Formula; Space group; experiment; Theory; Remark; Result
Hf2S3Se; Imm2; -; DFT-PBE; doubtful: the gap is so narrow that the bands may be inverted; direction-averaged hole mass m_h (harmonic mean) 0.348 mₑ
α-MnTe; P63/mmc; optical gap 1.25 eV (hexagonal, 300 K, optical absorption and reflection); revPBE; -; calculated band gap E_g 0.00 eV
V2CuGe4; Cmcm; -; DFT-PBE; -; "a-axis length 3.607 Å; unit cell dimension b 31.39 Å; lattice constant c 3.658 Å"
ordered AlSb₀.₅As₀.₅; No. 31; -; DFT-r2SCAN; -; CBM effective mass 0.35 mₑ